{"formula": "c-boron nitride", "case": "interstitial boron, charge -1, Cs but nearly C2v symmetry, local vibrational mode: the 2nd highest of 3, mostly of atoms other than the defect's B", "xc": "RPBE at r2SCAN's lattice", "harmonic wavenumber [cm-1]": 1516}
{"formula": "2H-tungsten diselenide", "case": "selenium monovacancy next to an oxygen dopant on a selenium site, 2H polytype, at the measured lattice, charge 0, C3v symmetry, local vibrational mode: the 2nd highest of 2, 2-fold degenerate", "xc": "PBEsol", "harmonic wavenumber [cm-1]": 487}
{"formula": "wurtzite BeO", "sg": "P63mc", "case": "interstitial H next to interstitial H, charge 0, C3v symmetry, local vibrational mode: the highest of 3, mainly a stretch of H-H", "xc": "HSE06 at r2SCAN's lattice", "harmonic wavenumber [cm-1]": 4843}
{"formula": "wurtzite gallium nitride", "sg": "P6_3mc", "case": "interstitial nitrogen next to interstitial nitrogen, charge +1, C1 symmetry, local vibrational mode: the 7th highest of 7, in a phonon gap", "xc": "r2SCAN", "remark": "its lab check passed, but had no case like this", "harmonic wavenumber [cm-1]": 357, "harmonic wavenumber (¹⁵N in place of ¹⁴N at both of the defect's N) [cm-1]": 353}
{"formula": "low-cristobalite SiO2(101) (single-silanol coverage: 4.9 nm⁻²)", "case": "loss peak (mostly the antisymmetric C-H stretch of CH3 bonded to Si) in the infrared difference spectrum (after less before, reacting groups only, field normal to the surface, 20 cm-1 line width) of the step O-SiMe3* + MgCp2 → O-Mg(C5H5)* + Si(C5H5)Me3 (earlier: SiMe3(NMe2) binds at O-H and loses NMe2 as HNMe2), cell area 1.6 nm²", "xc": "r2SCAN+rVV10", "remark": "such values missed their lab check in r2SCAN+rVV10; the product may have lower forms", "harmonic wavenumber [cm-1]": 3097}
{"formula": "β-Si3N4(0001) functionalized with NH2 at 6.0/nm² and NH at 6.0/nm²", "case": "band of the scissor of NH2 bonded to Hf and Si (mixed with the scissor of NH2 bonded to Hf; scissor of NH2 bonded to Si; 2 modes per cell) at the reacting site after the step N-HfCl(NH2)2* + NH3 → N-Hf(NH2)3* + HCl (earlier: HfCl4 binds at N-H and loses Cl as HCl, then NH3 replaces the grafted group's Cl with NH2, releasing HCl (twice)), cell area 1.5 nm²", "xc": "PBEsol", "remark": "such values missed their lab check in r2SCAN+rVV10; the product may have lower forms", "harmonic wavenumber (intensity-weighted mean) [cm-1]": 1502}
{"formula": "H-terminated Si(100)-(2×1) (one H per dimer atom)", "case": "band of the Si-H stretch of SiH bonded to three Si (3 modes per cell) at the reacting site before the step Si-H* + Hf(NEt2)4 → Si-Hf(NEt2)3* + HNEt2, cell area 1.2 nm²", "xc": "r2SCAN+rVV10", "harmonic wavenumber (intensity-weighted mean) [cm-1]": 2157, "anharmonic wavenumber (Morse estimate) [cm-1]": 2076, "harmonic wavenumber with D in place of H [cm-1]": 1552}
{"formula": "Ru(0001)-(2×2)-O (hcp hollow, 1/4 ML)", "case": "band of the symmetric W-F stretch of F bonded to Ru and W (one mode per cell) at the reacting site after the step WF6 → WF5* + F*, cell area 1.0 nm²", "xc": "r2SCAN+rVV10", "remark": "such values missed their lab check in r2SCAN+rVV10; the product may have lower forms", "harmonic wavenumber [cm-1]": 529}
{"formula": "bare Ir(111)", "case": "band of the symmetric C-H stretch of CH3 bonded to Ir (one mode per cell) at the reacting site after the step SiMe3* → SiMe2* + Me* (earlier: SiMe3(NMe2) dissociates at its bond to NMe2), 1.0 nm² cell", "xc": "r2SCAN+rVV10", "remark": "such values missed their lab check in r2SCAN+rVV10; the product may have lower forms", "harmonic wavenumber [cm-1]": 2993, "anharmonic wavenumber (Morse estimate) [cm-1]": 2859, "harmonic wavenumber with D in place of H [cm-1]": 2140}
{"formula": "bare Mo(110)", "case": "gain peak (mostly the C-H stretch of CH3 bonded to C; the lower in wavenumber of 2 such) in the infrared difference spectrum (after less before, reacting groups only, field normal to the surface, 20 cm-1 line width) of the step SiH3(NiPr2) → SiH3* + NiPr2*, 1.1 nm² cell", "xc": "r2SCAN+rVV10", "remark": "such values missed their lab check in r2SCAN+rVV10; the product may have lower forms", "harmonic wavenumber [cm-1]": 2915}
{"formula": "clean (111) surface of rhodium", "case": "band of the up-and-down vibration of H bonded to three Rh (one mode per cell) at the reacting site before the step Cl* + H* → HCl (earlier: HCl dissociates at a bond to H), cell area 1.0 nm²", "xc": "r2SCAN+rVV10", "remark": "such values missed their lab check in r2SCAN+rVV10", "harmonic wavenumber [cm-1]": 1130, "harmonic wavenumber with D in place of H [cm-1]": 799}
{"formula": "HfZrO4", "sg": "Pc", "case": "Al on Hf's site next to N on O's site, polar orthorhombic phase, Hf and Zr in alternate (001) planes, charge +3, at a 3-fold site of O, C1 symmetry, local vibrational mode: the 2nd highest of 2, an asymmetric O-N-O stretch", "xc": "r2SCAN", "remark": "its lab check passed, but had no case like this", "harmonic wavenumber [cm-1]": 951, "harmonic wavenumber (¹⁵N in place of ¹⁴N at the defect's N) [cm-1]": 933}
{"formula": "amorphous InGaZnO4 with a surface OH density of 6.9 nm⁻²", "case": "band of the O-H stretch of OH bonded to Ga and In (one mode per cell) at the reacting site after the step O-H* + O-SiH2(NHtBu)* → (O)2SiH2* + tBuNH2 (earlier: SiH2(NHtBu)2 binds at O-H and loses NHtBu as tBuNH2), cell area 1.2 nm²", "xc": "r2SCAN+rVV10", "remark": "such values missed their lab check in r2SCAN+rVV10; one small patch, and a learned potential made the glass; the product may have lower forms", "harmonic wavenumber [cm-1]": 3767, "anharmonic wavenumber (Morse estimate) [cm-1]": 3580, "harmonic wavenumber with D in place of H [cm-1]": 2742}
{"formula": "B4 zinc oxide", "case": "silicon dopant on a zinc site next to a copper dopant on a zinc site, charge +1, C1 symmetry, local vibrational mode: the 2nd highest of 6", "xc": "RPBE at r2SCAN's lattice", "remark": "its lab check passed, but had no case like this", "harmonic wavenumber [cm-1]": 816}
{"formula": "clean Si0.25Ge0.75(001)-2×1", "case": "band of the Si-C stretch of CH3 bonded to Si (mixed with the wag of SiH2 bonded to C and Si; one mode per cell) at the reacting site after the step SiH3CH3(g) → SiH2CH3* + H* (at the two atoms of one dimer (bare Si and bare Si)), 2.5 nm² cell", "xc": "rev-vdW-DF2", "remark": "the product may have lower forms", "harmonic wavenumber [cm-1]": 685}
{"formula": "monoclinic zirconia", "sg": "P2_1/c", "case": "interstitial oxygen next to a silicon dopant on a zirconium site, charge -2, at a 3-fold site of O, C1 symmetry, local vibrational mode: the 3rd highest of 3", "xc": "HSE06 at r2SCAN's lattice", "remark": "its lab check passed, but had no case like this; may lie within the host's longitudinal optical band", "harmonic wavenumber (72-site cell, one k-point) [cm-1]": 858}